PBEsol run on Ag2CrO2, (10-10)-cut slab, ~10 Å thick finished: density of states within about 0.2 eV of the Fermi level = 0.308 states/eV per atom, spin polarisation near the Fermi level = 72.77 %, largest spin moment on one atom = 2.357 μB
HISS run on NiCu4(101) slab [I4/mmm, tetragonal], 9.9 Å slab finished: density of states within about 0.2 eV of the Fermi level = 0.289 states/eV per atom
PBEsol run on Zr2Co2Al [Immm] finished: density of states within about 0.2 eV of the Fermi level = 0.948 states/eV per atom, shear modulus (Hill average) = 48.39 GPa, Young's modulus (Hill average) = 131.7 GPa, Poisson's ratio (Hill average) = 0.361, longitudinal speed of sound in a polycrystal = 5.635 km/s, transverse speed of sound in a polycrystal = 2.628 km/s
SevenNet-l3i5 (machine-learned potential) run on MgZn3O4 [Cmmm, orthorhombic], neutral zinc-on-magnesium antisite (Zn_Mg), 32-atom supercell, elemental reference states finished: defect formation energy = 2.8 eV
HISS run on Mo3Rh5 [Amm2, orthorhombic], neutral rhodium-on-molybdenum antisite (Rh_Mo) (site 3 of 3), 32-atom host supercell finished: density of states within about 0.4 eV of the Fermi level = 0.523 states/eV per atom
SOGGA11 run on Be3SeS2 [C2/m, monoclinic] (remark: doubtful: it includes the strain energy of another functional's geometry) finished: energy of formation = -1.0 eV per atom
SOGGA run on SrV3O8(100) slab [C2/m, monoclinic], 4.3 Å slab finished: ionization potential = 5.5 eV
PBEsol run on BaZrPd2Sb2(11-20) slab [P-3m1, trigonal], 4.6 Å slab finished: electron affinity = 3.8 eV